First-principles data

1. BaPdAg2 [R-3m]: PET-MAD-S 1.6 (machine-learned potential) compression modulus 50 GPa
2. AlVSc2N [P4/mmm, #123]: MACE-MPA-0 (machine-learned potential) (remark: without LO-TO splitting) highest Γ-point phonon frequency 469 cm-1
3. MgZn2Te3 [P3m1], on the lattice of MgCd2Te3: HSE06 calculated E_g (direct) 1.679 eV
4. Ag2Pt3PdS6 [C2/m, #12]: HSE06 calculated band gap 1.16 eV
5. InCsO2 [R3m, #160]: PET-OMAD-S+D3(BJ) (machine-learned potential) (remark: without LO-TO splitting) highest Γ-point phonon frequency 457 cm-1
6. HfO2 [Pca21, #29], -1% biaxial strain in the (100) plane: r2SCAN largest Hf–ligand distance in the first coordination shell 2.233 Å, ε_⊥ (normal to the (100) plane) 0.669 %
7. Ru2W3NbC3 [P3m1, #156]: WC near-Fermi-level density of states (DOS, window half-width ≈ 0.2 eV) 0.643 states/eV per atom
8. Mn3Cd3Se4Te2 [P3m1, #156], on the lattice of Mg3Mn3Se4Te2: HISS maximum site-projected spin moment 4.606 Bohr magnetons